Q: What does r2SCAN+rVV10 give for CsRbAgSb (space group Ama2)?
A: The mean Bader basin volume (Cs) is 40.3 Å³, the mean Bader basin volume (Rb) is 32.1 Å³, the mean Bader basin volume (Ag) is 34.1 Å³ and the mean Bader basin volume (Sb) is 49.6 Å³.

Q: What does r2SCAN+rVV10 give for Ba4NiRh2Zn (space group P-6m2)?
A: The mean Bader basin volume (Ba) is 45.0 Å³, the mean Bader basin volume (Ni) is 20.1 Å³, the mean Bader basin volume (Rh) is 28.2 Å³ and the mean Bader basin volume (Zn) is 19.8 Å³.

Q: What does r2SCAN+rVV10 give for C3H4ON2S (space group P-1)?
A: The mean Bader basin volume (C) is 6.7 Å³, the mean Bader basin volume (H) is 4.1 Å³, the mean Bader basin volume (O) is 16.4 Å³, the mean Bader basin volume (N) is 13.0 Å³ and the mean Bader basin volume (S) is 29.7 Å³.

Task: estimate the DFT-r2SCAN result for Ca2Au3P (space group Pmm2).
Answer: mean Bader basin volume (Ca) 13.7 Å³, mean Bader basin volume (Au) 27.6 Å³ and mean Bader basin volume (P) 22.6 Å³

Q: What does DFT-r2SCAN give for RuPtP (space group Pnma)?
A: The mean Bader basin volume (Ru) is 14.6 Å³, the mean Bader basin volume (Pt) is 17.7 Å³ and the mean Bader basin volume (P) is 11.3 Å³.

Q: What does DFT-r2SCAN give for KMg2Cl5 (space group Cmcm)?
A: The mean Bader basin volume (K) is 20.7 Å³, the mean Bader basin volume (Mg) is 5.7 Å³ and the mean Bader basin volume (Cl) is 31.5 Å³.

Q: What does DFT-r2SCAN give for MgPd3B (space group P4/mbm)?
A: The mean Bader basin volume (Mg) is 5.9 Å³, the mean Bader basin volume (Pd) is 19.4 Å³ and the mean Bader basin volume (B) is 6.5 Å³.

Task: estimate the DFT-r2SCAN result for LaCu9Si4 (space group I4/mcm).
Answer: mean Bader basin volume (La) 20.8 Å³, mean Bader basin volume (Cu) 12.1 Å³ and mean Bader basin volume (Si) 14.5 Å³

Task: estimate the r2SCAN+rVV10 result for SiTe2 (space group P2_1/c).
Answer: mean Bader basin volume (Si) 15.9 Å³ and mean Bader basin volume (Te) 42.9 Å³

Q: What does DFT-r2SCAN give for Ag3F (space group P2_1/m)?
A: The mean Bader basin volume (Ag) is 17.0 Å³ and the mean Bader basin volume (F) is 11.0 Å³.

Q: What does r2SCAN+rVV10 give for BaSrPdGa (space group R3m)?
A: The mean Bader basin volume (Ba) is 42.6 Å³, the mean Bader basin volume (Sr) is 38.3 Å³, the mean Bader basin volume (Pd) is 31.6 Å³ and the mean Bader basin volume (Ga) is 29.9 Å³.

Task: estimate the r2SCAN+rVV10 result for RbGdCuSe3 (space group Cmcm).
Answer: mean Bader basin volume (Rb) 27.4 Å³, mean Bader basin volume (Gd) 17.0 Å³, mean Bader basin volume (Cu) 14.4 Å³ and mean Bader basin volume (Se) 35.1 Å³

Task: estimate the r2SCAN+rVV10 result for Hg3OCl2 (space group P-1).
Answer: mean Bader basin volume (Hg) 25.7 Å³, mean Bader basin volume (O) 13.3 Å³ and mean Bader basin volume (Cl) 28.9 Å³

Task: estimate the r2SCAN+rVV10 result for K3Al2As3 (space group P2_1/m).
Answer: mean Bader basin volume (K) 23.0 Å³, mean Bader basin volume (Al) 7.5 Å³ and mean Bader basin volume (As) 44.5 Å³

Task: estimate the r2SCAN+U result for YMnF7 (space group P2_1/c).
Answer: mean Bader basin volume (Y) 11.8 Å³, mean Bader basin volume (Mn) 6.1 Å³ and mean Bader basin volume (F) 13.8 Å³

Q: What does r2SCAN+U give for BaCo4InO7 (space group P1)?
A: The mean Bader basin volume (Ba) is 24.0 Å³, the mean Bader basin volume (Co) is 10.4 Å³, the mean Bader basin volume (In) is 11.7 Å³ and the mean Bader basin volume (O) is 13.3 Å³.

Task: estimate the DFT-r2SCAN result for HfZrSi2O8 (space group I-4m2).
Answer: mean Bader basin volume (Hf) 9.5 Å³, mean Bader basin volume (Zr) 9.5 Å³, mean Bader basin volume (Si) 2.8 Å³ and mean Bader basin volume (O) 13.2 Å³

Task: estimate the DFT-r2SCAN result for LaNiCuIn2 (space group P4/nmm).
Answer: mean Bader basin volume (La) 23.4 Å³, mean Bader basin volume (Ni) 18.4 Å³, mean Bader basin volume (Cu) 17.8 Å³ and mean Bader basin volume (In) 22.8 Å³

Q: What does r2SCAN+U give for KMoF4 (space group P-1)?
A: The mean Bader basin volume (K) is 20.2 Å³, the mean Bader basin volume (Mo) is 12.9 Å³ and the mean Bader basin volume (F) is 15.7 Å³.

Task: estimate the r2SCAN+U result for NiSnTeO6 (space group P-31c).
Answer: mean Bader basin volume (Ni) 8.4 Å³, mean Bader basin volume (Sn) 10.1 Å³, mean Bader basin volume (Te) 8.3 Å³ and mean Bader basin volume (O) 12.1 Å³

Task: estimate the r2SCAN+rVV10 result for C9H16Cl2NO8Pr (space group P-1).
Answer: mean Bader basin volume (N) 11.2 Å³, mean Bader basin volume (H) 3.8 Å³, mean Bader basin volume (Pr) 16.4 Å³, mean Bader basin volume (C) 8.9 Å³, mean Bader basin volume (O) 16.7 Å³ and mean Bader basin volume (Cl) 33.4 Å³

Task: estimate the DFT-r2SCAN result for YCr2Si2C (space group P4/mmm).
Answer: mean Bader basin volume (Y) 14.3 Å³, mean Bader basin volume (Cr) 10.3 Å³, mean Bader basin volume (Si) 18.6 Å³ and mean Bader basin volume (C) 11.2 Å³

Q: What does DFT-r2SCAN give for Ni2W(CN)8 (space group I4/mcm)?
A: The mean Bader basin volume (Ni) is 13.2 Å³, the mean Bader basin volume (W) is 10.7 Å³, the mean Bader basin volume (C) is 10.1 Å³ and the mean Bader basin volume (N) is 18.8 Å³.

Q: What does DFT-r2SCAN give for Hf2SnB (space group P63/mmc)?
A: The mean Bader basin volume (Hf) is 14.4 Å³, the mean Bader basin volume (Sn) is 29.3 Å³ and the mean Bader basin volume (B) is 16.3 Å³.